formula  system  functional  remark  minimum O–In bond length [Å]  largest bond length d(O–In) [Å]  O(surface)-Ta(adsorbate) bond distance [Å]
bare (111) slab of bixbyite-phase In2O3  surface O atom (bonded to 3 In, and to Ta of the adsorbate; 0.5 Å below the adsorbate-free surface's top heavy atom) beside reacted TaCl5 (split into Cl4Ta (on In and O) and Cl (on In)), surface coverage 0.56 nm⁻²  r2SCAN+rVV10  other products may be lower  2.13  2.28  2.05